Simulation summary

PtCuAu6 (P4/mmm) / r2SCAN meta-GGA / elastic stiffness constant C11: 214 GPa / elastic stiffness constant C12: 137 GPa / elastic stiffness constant C13: 155 GPa / elastic stiffness constant C33: 184 GPa / elastic stiffness constant C44: 33.4 GPa / elastic stiffness constant C66: 13.6 GPa
La4FeO8 (Cmmm) / r2SCAN+U shifted to the HSE06 gap / lowest photon energy with direct absorption coefficient α_dir ≥ 1 μm⁻¹: 3.39 eV / calculated E_onset − Eg: 0.04 eV / lowest photon energy with direct absorption coefficient α_dir ≥ 10 μm⁻¹: 3.69 eV / α_direct at λ = 589 nm: 0.00 per μm / limiting efficiency of a 0.5-micrometre-thick solar cell based on the direct absorption spectrum: 1.7 %
C12H8CuN2O4 (Cc) / r2SCAN+rVV10 / E_f: -0.26 eV/atom
Sr2Pd4AuSb3 (P-4m2) / r2SCAN meta-GGA / PDOS(EF) of strontium 4d orbitals per eV per atom of Sr: 0.35 / PDOS(EF) of palladium 4d orbitals per eV per atom of Pd: 0.31 / PDOS(EF) of gold 5d orbitals per eV per atom of Au: 0.094 / PDOS(EF) of antimony 5s orbitals per eV per atom of Sb: 0.044 / PDOS(EF) of antimony 5p orbitals per eV per atom of Sb: 0.55